Computed values

We ran B3LYP-D4/C-PCM with no outer waters on aqueous [RuI2(H2O)4]⁺ (octahedral, doublet) and found that its O–H bond length for the most positively charged H is 0.974 Å, its zero point energy E<sub>ZP</sub> is 270.6 kJ mol⁻¹ and its coordination number of ruthenium is 6.
When a cobalt atom occupying a titanium lattice site in anatase (TiO<sub>2</sub>) (charge -1, spin 2, about Cs symmetry, nucleus: Co with 6 O at 1.88 to 2.09 Å, part of the defect and with the most spin) is calculated with HSE (remark: not checked against measurements), the C<sub>Q</sub>(⁵⁹Co) is 211 MHz and the asymmetry of the EFG tensor is 0.03.
We ran DD-RSH-CAM on a rhodium atom occupying a hafnium lattice site in HfZrO<sub>4</sub> (space group #2) (chemically ordered alloy) and found that its ZPL position for electron capture by a center of charge 0 is 4.27 eV, its lattice relaxation energy for electron capture by the 0 charge state is 0.86 eV, its ⟨ħω⟩ (e⁻ capture, initial q = 0) is 77 meV, its Huang–Rhys factor (lower bound) for electron capture in the 0 charge state is 11.2, its classical NMP barrier (e⁻ capture, initial charge state 0) is 3.39 eV and its emission maximum assuming radiative electron capture by a center of charge 0 is 3.41 eV.
When electron-attachment-induced OAc loss from gas-phase Sc(OAc)<sub>3</sub> giving Sc(OAc)<sub>2</sub>⁻ is calculated with r²SCAN-D4//ωB97X-D3(BJ) (remark: not checked against measurements), the reaction threshold energy from thermochemistry at 0 K is 5.43 eV.
We ran ωB97M-V//ωB97X-D3(BJ) on the gas-phase protolysis Hf(N(CH3)2)3Cp + N2H4 → Hf(N(CH3)2)2(NH2NH)Cp + HN(CH3)2 (remark: this method missed its lab check on transition metals' reaction enthalpies) and found that its ΔH<sub>r</sub>(T = 298 K) is -25.3 kJ mol⁻¹, its free enthalpy of reaction Δ<sub>r</sub>G at 100 °C and 1 bar is -24.7 kJ mol⁻¹, its free enthalpy of reaction Δ<sub>r</sub>G at 200 °C and 1 bar is -25.3 kJ mol⁻¹, its free enthalpy of reaction Δ<sub>r</sub>G at 300 °C and 1 bar is -26.0 kJ mol⁻¹ and its free enthalpy of reaction Δ<sub>r</sub>G at 400 °C and 1 bar is -26.8 kJ mol⁻¹.
We ran ωB97M-V//r²SCAN+rVV10 on aniline adsorbed on chlorinated α-Al2O3(0001), with 5.1 terminal Cl and 5.1 bridging OH per nm² (coverage 0.73 per nm², reacted: C6H8N (with H from the surface, unbound)) (remark: not checked against measurements; other products may be lower) and found that its adsorption energy of the reacted state relative to the gas-phase molecule (negative if exothermic) is -1.72 eV.
When CdS:I (wurtzite, P6₃mc) with I replacing 1.39% of the S atoms (2.8×10²⁰ cm⁻³) (ordered doping with neutral centers, lattice parameters constrained to undoped r2SCAN+rVV10 values, excluding spin-orbit coupling) is calculated with r²SCAN (remark: not checked against measurements), the ratio of free-electron concentration to dopant concentration is 1.
We ran HSE06 + one-dimensional multiphonon theory on a barium atom occupying a hafnium lattice site paired with a tantalum atom occupying a hafnium lattice site in m-HfO<sub>2</sub> (total magnetic moment 1 μB for q = +2 and 0 μB for q = +1) (remark: the host also self-traps holes; from an extrapolated curve; such values missed their lab check badly, and real capture can be far faster) and found that its direct multiphonon hole capture cross-section at 300 K, charge state +1 is 1.3e-17 cm², its direct multiphonon hole capture cross-section at 150 K, charge state +1 is 6.8e-19 cm², its direct multiphonon hole capture cross-section at 450 K, charge state +1 is 5.3e-17 cm², its hole capture coefficient C<sub>p</sub> at 300 K by direct multiphonon capture, initial charge state +1 is 8.5e-11 cm³/s and its thermal activation energy of σ<sub>p</sub> near 300 K, hole capture by the defect in charge state +1 is 0.10 eV.
We ran r²SCAN+rVV10 on rescaled r²SCAN geometries on interstitial phosphorus in TiSi (space group #62) (minimum-energy position, for PH<sub>3</sub> decomposing to dissolved P and free H<sub>2</sub>) (remark: not checked against measurements) and found that its solution energy E<sub>sol</sub> excluding zero-point energy is 2.89 eV and its ZPE-corrected solution energy (ZPE from r2SCAN) is 2.72 eV.
We ran r²SCAN with semicore states on an O atom (bonded to 1 In and 2 Ga at 1.83 to 2.11 Å) in amorphous indium gallium oxide with an atomic In:Ga ratio of 1:1 (quenched, defect-free, sample ID 5) (remark: such values missed their lab check; a learned potential made the glass) and found that its ¹⁷O NMR quadrupolar coupling parameter C_Q is 5.02 MHz.
We ran rev-vdW-DF2//r²SCAN+rVV10 on the reaction HCl(g) → HCl(surface, split or whole) on diamond(100)-(2×1) with one H per dimer atom, HCl coverage 4.0 nm⁻² (periodic surface cell, 1.01 nm² in area) (remark: r2SCAN+rVV10 missed its lab check on metals; a rebuilt layer, which a real surface needn't reach) and found that its average reaction energy from zero to this coverage is 0.06 eV and its incremental reaction energy, averaged from 3.0 per nm² up to this coverage is -0.26 eV.
We ran LAK on r²SCAN geometries on an H atom (neighbours Zn at 1.73 Å (which has 5 O), Zn at 2.03 Å (4 O); nearest O at 2.48 and 2.75 Å; H at 1.59 Å) at two interstitial H from a split H2 (charge 0; as one H on metal and a hydroxyl; the metals nearest to either H are Zn at 1.7 Å, Zn at 2.0 Å, In at 2.5 Å, In at 2.6 Å and In at 2.6 Å) in amorphous In-Ga-Zn-O (In:Ga:Zn = 5:1:3) (remark: such values missed their lab check, which had only other elements; a learned potential made the glass) and found that its ²H NMR quadrupolar coupling parameter C_Q is 0.038 MHz and its asymmetry η<sub>Q</sub> of the quadrupole coupling tensor is 0.39.
We ran HSE on an O vacancy near the interface of GeO2 on Ge(110) (4.4 Å into the amorphous GeO2 from interface 1, at a site bonded to 2 Ge) (remark: one site in one model; one charge is only metastable; this method missed its lab check; includes rebonding) and found that its ΔQ = (Σ m<sub>i</sub> ΔR_i²)^½ between charge states +1 and 0 is 14.9 amu^½ Å.
When CH<sub>3</sub>CHCH<sub>2</sub>(ads) on CO-precovered Ir(211) with a CO areal density of 7.3 × 10^14 cm⁻² (slab area 1.09 × 10⁻¹⁴ cm² per cell) is calculated with rev-vdW-DF2 (remark: this method missed its lab check on clean surfaces; the layer rearranges into a higher form than its reference, and a lower one may exist; the layer has a lower arrangement that the search missed), the adsorption energy (negative values indicate binding) is -1.46 eV and the adsorption energy relative to that on the clean surface (positive = destabilized) is 0.54 eV.
We ran HSE06-D3(BJ)//r²SCAN+rVV10 on the reaction H2(g) → H* + H* (dissociative adsorption) at the two atoms of one dimer (bare As and bare As) on clean InAs(001)-β2(2×4) (the dimer is a top one, 2.96 nm² cell) (remark: r2SCAN+rVV10 missed its lab check on barriers) and found that its barrier height referenced to the adsorbed state is 2.37 eV, its energy of the transition state above the separated reactants is 2.23 eV, its barrier for the reverse reaction is 1.50 eV and its overall activation energy, largest rise from any state to a later one is 2.37 eV.
When an extra K atom in amorphous ZnSnO3 (charge +1, Fermi level at mid-gap, mean over cells' lowest sites) is calculated with PBEsol on r²SCAN geometries (remark: not checked against measurements; a learned potential made the glass), the solution energy referenced to bulk K is -2.17 eV and the insertion energy relative to an isolated K atom is -3.10 eV.
We ran RPBE ΔSCF on r²SCAN+rVV10 geometries on a C atom (bonded to H and 2 C) of intact adsorbed hexafluoroacetylacetone (enol) on TiN(111) with a complete NH monolayer at the would-be N positions (1.08 nm⁻² coverage) (remark: its lab check passed, but had no case like this; an idealized termination; a bond of the surface opens) and found that its C 1s binding energy (referenced to the Fermi level, calibrated to one measured line) is 284.83 eV.
When Co(CO) adsorbed on Al/Co-terminated CoAl(110) precovered with 6.6 Al(CH3) per nm² (0.91 nm² cell) is calculated with optB88-vdW//rev-vdW-DF2 (remark: the same calculation in rev-vdW-DF2 missed its lab check on clean surfaces), the E<sub>form</sub> using solid Co and CH<sub>4</sub>, H<sub>2</sub>O and H<sub>2</sub> gases as references is 0.59 eV and the adsorption energy relative to that on the clean surface (positive = destabilized) is -1.26 eV.
We ran binary-encounter-Bethe (BEB) theory on Hartree-Fock orbitals with an ωB97M-V threshold on gaseous Rh(CO)2(NO) (name: dicarbonyl(nitrosyl)rhodium) (remark: not checked against measurements) and found that its total electron-impact ionization cross section at 10 eV is 0.234 Å² and its total electron-impact ionization cross section at 12 eV is 0.801 Å².
When polar orthorhombic (Pca21) HfO<sub>2</sub> with Y on 12.5% of the cation sites and compensating vacancies on 3.12% of the O sites, with the dopants filling adjacent cation planes in turn, normal to the polar phase's b axis (supercell of Hf<sub>28</sub>Y<sub>4</sub>O<sub>62</sub>, σ<sub>ij</sub> = 0 for all components) is calculated with DFT-LDA, the a lattice parameter is 5.179 Å, the unit-cell parameter b is 5.026 Å and the unit-cell dimension along the c axis is 5.042 Å.
We ran PBEsol on rescaled r²SCAN geometries on a free-standing (11-20) nanofilm (thickness 3.01 nm) of Os (space group #194) (22-atomic-layer film with current flowing along [1-100] at 300 K) (remark: not checked against measurements; functionals differ widely on its moments) and found that its ballistic electrical conductance per unit width with a rigid -0.2 eV shift of the Fermi level is 24.9 G₀/nm, its ballistic electrical conductance per unit width with a rigid -0.1 eV shift of the Fermi level is 25.8 G₀/nm, its ballistic electrical conductance per unit width with a rigid +0.1 eV shift of the Fermi level is 26.4 G₀/nm and its ballistic electrical conductance per unit width with a rigid +0.2 eV shift of the Fermi level is 26.5 G₀/nm.
When an oxygen atom occupying a carbon lattice site paired with a carbon-site vacancy in 4H-SiC (C_h–C_k site pair, M(q = +1) = 1 μ_B, M(q = 0) = 0 μ_B) is calculated with DD-r²SCAN (remark: from an extrapolated curve; such barriers missed their lab check, and real ones can be far lower), the classical h⁺ capture barrier (CCD curve crossing, q<sub>initial</sub> = 0) is 2.01 eV.
We ran HSE06-D3(BJ)//r²SCAN+rVV10 on the etch step *PH + HF(g) → F (on 1 Ga) + *PH-H (HF splitting its H-F bond; once the site has reacted with 1 HF) on bare GaP(110) (1.25 nm² cell) (remark: not checked against measurements) and found that its E<sub>ads</sub> before reaction (negative = bound) is -0.95 eV and its ΔE<sub>rxn</sub> (separated reactants → product) is 0.16 eV.
We ran r²SCAN+rVV10 on a free-standing (-111) film of 6 cation layers cut from monoclinic (P21/c) ZrO2 (bare, doped with 1 Ta for Zr and 1 N for O per 44 Å² cell, dopants in the second cation layer) (remark: not checked against measurements) and found that its doping energy with monoclinic TaON as Ta reservoir and monoclinic ZrO<sub>2</sub> as product phase is 0.310 eV per Ta and its change in E<sub>vac</sub>(dopant side) − E<sub>vac</sub>(far side) due to doping is 0.12 eV.